Computed values

crystal & system & functional & remark & interaction energy at a separation of 1.5 Å [eV] & interaction energy at a separation of 1.6 Å [eV] & interaction energy at a separation of 1.8 Å [eV] & interaction energy at a separation of 2 Å [eV] & interaction energy at a separation of 2.2 Å [eV] & interaction energy at a separation of 2.4 Å [eV] \\
\hline
neutral Sb atom interacting with a neutral Au atom in vacuum & lowest-energy state found, with respect to the isolated atoms & scalar-relativistic r²SCAN & not checked against measurements & 35.25 & 21.53 & 6.767 & 0.593 & -1.795 & -2.506 \\